Calculated properties

rev-vdW-DF2//r²SCAN+rVV10 gives a neutral Be atom on In's site in H-terminated InP(001)-(2×2) (dimers with one H each, 1.39 nm² simulation cell) (remark: r2SCAN+rVV10 missed its lab check; a carrier lies partly on the slab's underside; may include the trapping of the dopant's carrier) a segregation energy from the tenth atomic layer to the second atomic layer (negative if favourable) of 0.22 eV, a segregation energy from the tenth atomic layer to the fourth atomic layer (negative if favourable) of -0.38 eV, a segregation energy from the tenth atomic layer to the sixth atomic layer (negative if favourable) of -0.06 eV and a segregation energy from the tenth atomic layer to the eighth atomic layer (negative if favourable) of -0.10 eV.